First-principles data

Calculations on a surface Co atom (bonded to 9 Co, and to N of the adsorbate; 0.2 Å above the adsorbate-free surface's top heavy atom) beside intact adsorbed 1,2,4-triazole on bare Co(0001) (coverage 1.19 per nm²) with RPBE ΔSCF on r2SCAN+rVV10 geometries (remark: its lab check passed, but had no case like this; about the mean of a spin-split line) yield a Co 2p3/2 binding energy shift relative to the substrate peak of -0.08 eV.
Calculations on a Co atom (in C10H9Co2O4; bonded to 3 C and Co, and to 2 Ir of the surface; one of 2 alike) of reacted dicobalt hexacarbonyl tert-butylacetylene (split into C10H9Co2O4 (on Ir), 2 × CO (on Ir) and H (on Ir)) on clean Ir(111) surface (adsorbate coverage of 0.63 per nm²) with r2SCAN ΔSCF on r2SCAN+rVV10 geometries (remark: not checked against measurements; other products may be lower; less sure for a transition metal in a compound) yield a core-level Co 2p3/2 binding-energy shift (relative to Co bonded to 5 C and Co in gaseous CCTBA, after adding the adsorbate-free surface's work function) of -2.63 eV, an initial-state part of the Co 2p3/2 shift (relative to Co bonded to 5 C and Co in gaseous CCTBA, after adding the adsorbate-free surface's work function) of -0.32 eV and a final-state (screening) part of the Co 2p3/2 shift (relative to Co bonded to 5 C and Co in gaseous CCTBA, after adding the adsorbate-free surface's work function) of -2.31 eV.
Calculations on a Co atom (bonded to 7 C) of intact adsorbed CoCp(CO)2 on bare anatase TiO2(101) (coverage 0.86 per nm²) with r2SCAN ΔSCF on r2SCAN+rVV10 geometries (remark: not checked against measurements; less sure for a transition metal in a compound) yield a ΔBE Co 2p3/2 (ref. Co bonded to 7 C in gaseous CpCo(CO)2) of -0.15 eV, an initial-state part of the Co 2p3/2 shift (relative to Co bonded to 7 C in gaseous CoCp(CO)2) of 0.96 eV and a final-state (screening) part of the Co 2p3/2 shift (relative to Co bonded to 7 C in gaseous CoCp(CO)2) of -1.11 eV.
With PBEsol ΔSCF on r2SCAN+rVV10 geometries, we obtain for a Co atom (in C12H10Co2O6; bonded to 4 C and Co, and to O of the surface) of reacted dicobalt hexacarbonyl tert-butylacetylene (rearranged) on hydroxylated (-111) surface of monoclinic ZrO2 with 4.5 bridging OH groups per nm² (adsorbate coverage of 0.75 per nm²) (remark: not checked against measurements; other products may be lower; less sure for a transition metal in a compound) a core-level Co 2p3/2 binding-energy shift (relative to Co bonded to 5 C and Co in gaseous CCTBA) of -0.94 eV.